## KBaPuO4 (space group I4mm)
r²SCAN results
sizes of spin moments (with spin-orbit coupling, Pu): 2.54 μB

## Al₄TaTi₅ (space group #123)
r²SCAN results
mean Bader charge (Ti): 0.82 e
mean Bader charge (Ta): -0.95 e
mean Bader charge (Al): -0.78 e